## wurtzite MgO (P63mc), neutral Mg vacancy, 36-atom cell
PBEsol results
total spin magnetic moment of the cell: 2 Bohr magnetons
maximum site-projected spin moment: 0.317 Bohr magnetons

## TiO2 (Fd-3m), F substituting for O, 1 in 16
PBEsol results
remark: doubtful
total spin magnetic moment of the cell: 0.407 Bohr magnetons
maximum site-projected spin moment: 0.088 Bohr magnetons

## β-Ge3N4 (P63/m), neutral Ge vacancy, 28-atom cell
PBEsol results
total spin magnetic moment of the cell: 4 Bohr magnetons

## Cs2MnTe2 (C2/c), neutral H interstitial, 30-atom cell
r2SCAN results
total spin magnetic moment of the cell: 1 Bohr magnetons
maximum site-projected spin moment: 4.348 Bohr magnetons